At the r2SCAN level, GdAsO [Amm2] shows a density of 7.20 g/cm³, a cohesive energy of 5.72 eV/atom and a states at Fermi level of 0.146 per eV per atom.

According to r²SCAN+rVV10, MgBeSe₂ [No. 115] has a density of 3.73 g/cm³, an energy above competing phases of 89 meV/atom and a cohesive energy of 3.90 eV/atom.

At the r²SCAN+rVV10 level, VSi₂N₄ [No. 194] shows a density of 3.91 g/cm³, an energy above competing phases of 93 meV/atom and a cohesive energy of 6.04 eV/atom.

At the r²SCAN+rVV10 level, LiAlSiS4 [Pc] shows a density of 2.20 g/cm³, an energy above competing phases of 30 meV/atom and a cohesive energy of 4.35 eV/atom.

At the r²SCAN+U level, Ti₂VO₆ [No. 31] shows a density of 4.33 g/cm³ and an energy above competing phases of 17 meV/atom.

At the r2SCAN level, Pb5Bi4Sn2Te11Se2 [P-1] shows a density of 7.13 g/cm³, an energy above competing phases of 36 meV/atom and a cohesive energy of 2.85 eV/atom.

At the r2SCAN level, KZnGa₃P₄ [No. 160] shows a density of 3.78 g/cm³, an energy above competing phases of 41 meV/atom and a cohesive energy of 3.22 eV/atom.

At the r²SCAN+rVV10 level, ordered MgSe₀.₇₅S₀.₂₅ [No. 166] shows a density of 3.89 g/cm³, an energy above competing phases of 9 meV/atom and a cohesive energy of 3.83 eV/atom.

At the r2SCAN level, Sr₂Sc₂Ta₃Fe₂Co₂Sb₅S₂ [No. 119] shows a density of 7.67 g/cm³, a cohesive energy of 4.96 eV/atom and a states at Fermi level of 0.074 per eV per atom.

According to r²SCAN+U, TaVO4 [P42] has a density of 7.37 g/cm³ and an energy above competing phases of -42 meV/atom.

According to r²SCAN+rVV10, ThIr₂CdBi₂ [No. 115] has a density of 12.88 g/cm³, an energy above competing phases of 138 meV/atom, a cohesive energy of 4.98 eV/atom and a states at Fermi level of 0.49 per eV per atom.

At the r²SCAN+rVV10 level, RhTa₅O₁₄ [No. 13] shows a density of 8.78 g/cm³, an energy above competing phases of 50 meV/atom and a cohesive energy of 7.18 eV/atom.

According to r2SCAN, cubic Laves phase YCo₂ (no spin) has a density of 7.84 g/cm³, a cohesive energy of 4.44 eV/atom and a states at Fermi level of 0.962 per eV per atom.

At the r2SCAN level, NaCa₃Gd₄Ti₃Ta₄NbO₂₈ [No. 1] shows a density of 6.71 g/cm³, an energy above competing phases of 43 meV/atom and a cohesive energy of 6.89 eV/atom.

According to r²SCAN+rVV10, Cs₂HgGe [No. 63] has a density of 5.63 g/cm³, an energy above competing phases of 17 meV/atom and a cohesive energy of 1.86 eV/atom.

At the PBEsol level, Y3CS [C2] shows a density of 4.82 g/cm³, an energy above competing phases of 35 meV/atom and a states at Fermi level of 0.44 per eV per atom.